DFT results

Within HSE06, a complex of a Ga substitutional on Mg and a Mg monovacancy in MgO in Fm-3m, cubic (charge +2, spin 3/2, about C2v symmetry, nucleus: Mg with 6 O at 2.00 to 2.23 Å, 2.23 Å from the atom with the most spin, mean of 2 alike) is found to have a ²⁵Mg NQCC of 5.84 MHz, an EFG asymmetry parameter η of 0.01, a ∫(ρ↑ − ρ↓) dV over the atom's Voronoi cell of 0.007 electrons, a local s-channel spin population (PAW-sphere projection) of -0.002 electrons, a local p-channel spin population (PAW-sphere projection) of 0.001 electrons and an integrated d spin density inside the atomic PAW sphere of 0.002 electrons.